TM run on trigonal Mg2PbCl6 [P-31m], +1.5% (0001) biaxial strain finished: energy relative to the unstrained cell = 2.007 meV/atom, mean in-plane stress, positive in tension = 0.922 GPa
HSE06+BSE run on orthorhombic PbBF5 [Pmn21], in the BaBF5 lattice finished: median energy of the optical transitions = 8.052 eV
optB88-vdW run on trigonal Mn6CO2 [P-31m], 10 GPa finished: density of states within about 0.2 eV of the Fermi level = 1.025 states/eV per atom, spin polarisation near the Fermi level = 17.61 %, largest spin moment on one atom = 2.034 μB
r²SCAN+D3(BJ) run on monoclinic C6H9AlF3NO [P21/c] (remark: doubtful: two programs disagree under rVV10) finished: lattice constant a = 7.716 Å, lattice constant c = 13.98 Å, β of the conventional cell = 90.73 °
EAM (force field) run on orthorhombic Ni5Cu7 [Cmmm] finished: shear modulus (Hill average) = 69.80 GPa, Young's modulus (Hill average) = 178.1 GPa, Poisson's ratio (Hill average) = 0.276, longitudinal speed of sound in a polycrystal = 5.022 km/s, transverse speed of sound in a polycrystal = 2.795 km/s, elastic Debye temperature = 411.3 K
OFR2 run on CsRb2Au3Sb2 [R-3m] (remark: doubtful) finished: electron effective mass = 0.34 electron masses
PBEsol+DMFT run on monoclinic Fe2PtPd2Ni2 [C2/m] finished: computed band gap = 0.0 eV
DFT-HSE06 run on Cd4S3Se [Pm], +4.5% shear strain between [100] and [001] finished: computed band gap = 1.9 eV